Calculated properties

| Compound | Symmetry | Case | Functional | Remark | Result |
|---|---|---|---|---|---|
| the reaction CH3CNC* → CH2CNC* + H* on Ru(0001) | - | - | r2SCAN+rVV10//rev-vdW-DF2 | not checked against measurements | ΔE$_{rxn}$ (species adsorbed separately) -0.26 eV |
| amorphous In-Zn oxide (In:Zn = 1:1) | - | Zn atom (neighbours O at 1.88, 1.90, 1.93 and 2.30 Å; nearest metal In at 3.01 Å), defect-free, quenched sample 2 | DFT (r2SCAN) | not checked against measurements; a learned potential made the glass | initial-state Zn 1s core-level binding energy shift relative to the Zn average in the defect-free film 0.35 eV |
| 8-formula-unit anatase TiO$_2$ cell containing 1 substitutional Bi_Ti and 1 interstitial H_i | - | lowest-energy configuration found, zero stress, space group P1 | DFT (PBEsol) | not checked against measurements | computed electronic band gap 1.7 eV |
| amorphous InGaZnO4 (cooled at 270 K/ps) | - | O atom (bonded to 2 In, 1 Ga and 1 Zn at 1.87 to 2.32 Å), defect-free, quenched sample 2 | HSE06 on r2SCAN geometries | such values missed their lab check; a learned potential made the glass | ¹⁷O C_Q 2.70 MHz |
| bond scission of adsorbed SiHCl$_3$ that gives SiHCl$_2$* and Cl* on nickel (111) | - | - | harmonic transition-state theory on optB88-vdW//rev-vdW-DF2 | the same calculation in rev-vdW-DF2 missed its lab check on barriers; it probably has a faster way to split; the saddle is mainly another motion than the bond's breaking | log10(k$_f$/s⁻¹) at 200 °C 8.6; log10(k$_f$/s⁻¹) at 300 °C 9.3; log10(k$_f$/s⁻¹) at 400 °C 9.7; 300 °C reverse rate constant per site at unit coverages, log10(k/s⁻¹) -1.8; log10 γ at 300 °C, γ = reaction probability per gas-surface collision -2.1 |
| trigonal Ta$_2$N (ditantalum nitride) | #162 | interstitial Cl (Cl$_\text{i}$) diffusion, at rest Cl takes a site of N and pushes that atom out, in the fastest direction, within the (001) plane, under 1 bar each of HCl and H2, as if the solution stayed dilute and no compound formed | PBEsol + harmonic transition-state theory on rescaled r2SCAN geometries and vibrations | not checked against measurements; the lowest interstitial has a host atom off its site, which may take a high barrier to reach; the small cell strains the saddle, raising its energy; reaching this path from the most stable site may cost more | log₁₀[Φ/(atoms m⁻¹ s⁻¹)] at 100 °C -72.9; log₁₀[Φ/(atoms m⁻¹ s⁻¹)] at 400 °C -33.1; log₁₀[Φ/(atoms m⁻¹ s⁻¹)] at 800 °C -14.6 |
| V_O defect in a stack of a-Al$_2$O$_3$ sandwiched between Mo(110) electrodes | - | distance to the outermost electrode plane 2.5 Å, interface 2, neighbours: 2 Al, 1 Mo, sheet density 8.9×10¹³ cm⁻² | DFT (PBEsol) | one site in one model; not checked against measurements | E$_f$ at the electrode's E$_F$ (O$_2$ molecule reference) 5.32 eV; oxygen scavenging energy of this site, with the O ending as an interstitial in the electrode interior (negative = favorable) 4.52 eV; reaction energy for moving this site's oxygen atom to the nearer interface (negative = exothermic) 1.50 eV |
| orthorhombic ZrSi$_2$ (zirconium disilicide) | #63 | Co substitutional on Si (Co$_\text{Si}$), Si 4c site with nearest-neighbor Si at 2.39 Å | DFT (PBEsol) | not checked against measurements; it's magnetic in only some functionals | E$_f$ − E$_f$,min for Co sites, Zr-rich limit bounded by zero native defect formation energy 0.04 eV; E$_f$ − E$_f$,min for Co sites, Si-rich limit bounded by zero native defect formation energy 2.14 eV; defect formation energy relative to the lowest-energy Co site, with chemical potentials halfway between their extremes 0.04 eV |
| the reaction H2* → 2 H* on Si-terminated C49-TiSi2(021) (axes a < c < b) | - | - | harmonic transition-state theory on RPBE//rev-vdW-DF2 | DFT didn't follow the whole path | log10(k$_f$/s⁻¹) at 200 °C 7.2; log10(k$_f$/s⁻¹) at 300 °C 7.7; log10(k$_f$/s⁻¹) at 400 °C 8.1; 300 °C reverse rate constant per site at unit coverages, log10(k/s⁻¹) 6.5; log10 γ at 300 °C, γ = reaction probability per gas-surface collision -3.8 |
| the reaction Mo((CH3)3CN)2(N(CH3)2)2* → Mo((CH3)3CN)2(N(CH3)2)* + N(CH3)2* on Mo(321) | - | - | r2SCAN+rVV10//rev-vdW-DF2 | this method puts whole depositions too far uphill | ΔE$_{rxn}$ (species adsorbed separately) -2.66 eV |
| Al substituting for Hf at the 180° domain wall on (010) in ferroelectric orthorhombic (Pca2_1) HfO$_2$ | - | with the tetragonal pattern reversed and the polar layers in register, which is locally Pbca, charge -1, defect at (0, 0, 0) of the non-polar parent's cell, one defect per 53 Å² of wall, wall moving with oxygen staying in its cation tetrahedron | r2SCAN+rVV10 | not checked against measurements; uncorrected for its images' field, which can attract the wall | activation energy of the single wall step that crosses the defect, taken in the easier direction 1.799 eV; ΔE‡ of the domain-wall step through the defect, harder direction 2.035 eV; overall energy barrier for the domain wall to pass the defect, easier direction 2.135 eV; largest overall uphill energy for the domain wall to get past the defect, harder of the two directions 2.135 eV |
| gas-phase DEA channel AsCl$_2$(SH) + e⁻ → AsCl$_2$ + SH⁻ | - | - | PBE0-D3(BJ)//ωB97X-D3(BJ) | not checked against measurements | thermochemical threshold E$_{th}$(0 K) 0.30 eV |
| gas-phase dissociative electron attachment e⁻ + SeH(SMe) → Se(SMe) + H⁻ | - | - | ωB97M-V//ωB97X-D3(BJ) | not checked against measurements | thermochemical threshold E$_{th}$(0 K) 2.00 eV |
| AlI3 adsorbed on Al/Ir-terminated IrAl(110) precovered with 7.8 Cl per nm² | - | 1.02 nm² cell | rev-vdW-DF2 | this method missed its lab check on clean surfaces; the layer rearranges into a higher form than its reference, and a lower one may exist; it may split as it lands; it binds differently on the clean surface | ΔE$_{ads}$ relative to the clean surface (positive = weaker adsorption) 2.54 eV |
| CH$_2$NH$_2$* → CH$_2$* + NH$_2$* step on the Al-terminated (110) facet of γ-TiAl | - | - | optB88-vdW//rev-vdW-DF2 | not checked against measurements | ΔE$_{rxn}$ (species adsorbed separately) -1.11 eV |
| amorphous Al$_2$O$_3$ film surface with an areal OH density of 7.2/nm² | - | reaction O-H* + ZnEt2 → O-ZnEt* + C2H6 (ZnEt2 = diethylzinc), 1.11 nm² slab cell, gas phase at 10 Pa | transition-state theory on r2SCAN+rVV10 | not checked against measurements; one patch of a glass that a learned potential made; the slab has a lower form | Arrhenius activation energy for desorption of the gaseous product at 250 °C 0.22 eV; log10 A (s⁻¹) for desorption of the gaseous product at 250 °C 14.9; log10 of the first-order rate constant for desorption of the gaseous product in s⁻¹ at 250 °C 12.8 |
| wurtzite cadmium sulfide | #186 | F substitutional on S (F$_\text{S}$), atoms exchanged with reservoirs of the pure elements | rev-vdW-DF2 with HSE06 band edges | not checked against measurements | defect formation energy at mid-gap -1.70 eV; most stable charge state with the Fermi level at midgap 1 e |
| gas-phase dissociative electron attachment e⁻ + Ti(CH2SiMe3)Cl3 → TiCl3⁻ + CH2SiMe3 | - | - | PBE0-D3(BJ)//ωB97X-D3(BJ) | not checked against measurements | thermochemical threshold E$_{th}$(0 K) 0.32 eV |
| α-quartz silica | - | B substitutional on Si paired with a N substitutional on O (B$_\text{Si}$–N$_\text{O}$), charge -1, spin 1/2, about C1 symmetry, nucleus: Si with 3 O at 1.63 Å and 1 N at 1.69 Å, 1.69 Å from the atom with the most spin | r2SCAN on HSE06 geometries | - | net spin within the atom's Voronoi cell 0.019 electrons |
| sublimation Al2(OSiMe3)2Cl4(s) → Al2(OSiMe3)2Cl4(g) | - | crystalline molecular solid, P21/c symmetry, primitive-cell Z = 2 | r2SCAN-D4//rev-vdW-DF2 | the same calculation in rev-vdW-DF2 missed its lab check on differences between like compounds | sublimation energy excluding zero-point and thermal contributions 98.0 kJ/mol; enthalpy of sublimation at 298 K 93.3 kJ/mol; dispersion component (D4) of the static energy of sublimation 63.4 kJ/mol |
| Ge (germanium) | - | substitutional Au dopant (Au$_\text{Ge}$), optimal growth conditions for doping, Au at 0 eV and Ge at 0 eV on a chemical-potential scale where the pure elements are 0 | r2SCAN with HSE06 band edges | an unsure finite-size correction; the defect may not keep this charge in a larger cell; not checked against measurements | formation energy at the VBM for charge state -2 2.76 eV |
| Al | Fm-3m | N-O pair (interstitial N and interstitial O), 108-site supercell | DFT (r2SCAN) | - | distance between the nitrogen and oxygen atoms in the most energetically favorable arrangement found 2.75 Å |
| gas-phase dissociative ionization e⁻ + GaMe2(SiCl3) → GaMe2 + SiCl3⁺ + 2 e⁻ | - | - | r2SCAN-D4//ωB97X-D3(BJ) | not checked against measurements | thermochemical threshold E$_{th}$(0 K) 10.88 eV |
| gas-phase reaction Hdmpd → dmpd + H | - | Hdmpd: 2,4-dimethyl-1,3-pentadiene, dmpd: 2,4-dimethylpentadienyl | PBE0-D3(BJ) | not checked against measurements | reaction enthalpy at 298 K 331.7 kJ/mol; entropy change on reaction at a temperature of 298 K and a pressure of 1 bar 101 J/(mol K) |